Computed values

1. NiTi4Te8 in C2/m, No. 12: r2SCAN+rVV10 abs(m_spin) on Ni (SOC) 0.34 μB
2. Ag5AuZn6 in Immm: r2SCAN plasma frequency 8.18 eV, rms Fermi velocity ⟨v_F²⟩^(1/2) 13.1 ×10⁵ m/s, electrical resistivity times electron MFP 9.96 ×10⁻¹⁶ Ω m², smallest principal plasma frequency 7.68 eV, maximum plasma energy ħω_p 8.47 eV, resistivity × MFP along the best axis 9.49 ×10⁻¹⁶ Ω m²
3. CsPaV2O7 in P4/mmm, No. 123: r2SCAN basal-plane hole effective mass 5.6 m0
4. BaLaBi2S6 in P21/c, No. 14: r2SCAN+rVV10 energy above the hull (EAH) 0.0 meV per atom, atomization energy per atom 4.42 eV atom⁻¹, density 5.76 g/cc, formation energy E_f calculated with spin–orbit coupling (SOC) -1.361 eV atom⁻¹
5. BaAgZn2 in R3m: r2SCAN n(Ba 5p) per atom summed over filled states 6.0, occupied Ba 5p band center relative to the Fermi level -14.28 eV, n(Ag 4d) per atom summed over filled states 9.9, occupied Ag 4d band center relative to the Fermi level -5.16 eV, n(Zn 3d) per atom summed over filled states 10, occupied Zn 3d band center relative to the Fermi level -7.45 eV
6. NiRu3P8 in P2/m, No. 10: r2SCAN formation energy per atom -0.59 eV atom⁻¹
7. LaScTiIr2 in I-4m2, No. 119: r2SCAN imaginary dielectric function ε2 (interband only) at 3 eV 18, imaginary dielectric function ε2 (interband only) at 5 eV 12
8. Cs2Ag2ThSe4 in C2/m, No. 12: r2SCAN+rVV10 shifted to the HSE06 gap theoretical absorption onset energy minus bandgap 0.54 eV, direct absorption onset at α = 10 μm⁻¹ 3.37 eV, α_direct at λ = 589 nm 0.023 per μm, ideal solar cell efficiency for a 0.5 μm thick absorber with direct absorption only 9.7 %